| Formula | Space group | Method | Formation energy from the elements [eV per atom] |
|---|---|---|---|
| LiNiIn<sub>2</sub> | Fm-3m | r2SCAN | -0.27 |
| BaMgTeSe | P6<sub>3</sub>mc | r²SCAN+rVV10 | -1.63 |
| NaYOsH6 | F-43m | r2SCAN | -0.59 |
| ScVNi<sub>2</sub>Sb<sub>2</sub> | R3m | r2SCAN | -0.59 |